Calculated properties

| compound | symmetry | system | theory | remark | dipolar hyperfine coupling constant of ¹⁸¹Ta (T in A∥ = a_iso + 2T) [MHz] |
|---|---|---|---|---|---|
| β-gallium oxide | C2/m | substitutional Ta impurity at the Ga site, charge +1, spin 1/2, on the Ga site with 6 O at a mean 2.00 Å, about Cs symmetry, nucleus: Ta with 6 O at 1.97 to 2.14 Å, part of the defect and with the most spin | r2SCAN on HSE06 geometries | transition-metal guests' couplings missed their lab check; sensitive to the k-mesh; rough, as it's sensitive to the k-mesh; the orbital term is left out, and may be large; the isotropic part lacks core polarization; in a test radical the isotropic part was over 25% off the all-electron value | -58.9 |